Computed values

Q: What does HSE06 on r2SCAN geometries give for an O atom (bonded to 1 In and 3 Zn; 3.44 Å from the defect) at an O vacancy (charge 0; the missing O was bonded to 2 Ga and 1 Zn; nearest metals Zn at 1.4 Å, Ga at 1.7 Å, Ga at 2.8 Å, Ga at 3.6 Å and In at 3.7 Å) in InGaZnO4 in a low-density amorphous state at 5.24 g/cm³ (remark: such values missed their lab check; a learned potential made the glass)?
A: The ¹⁷O quadrupolar coupling constant C_Q is 1.81 MHz.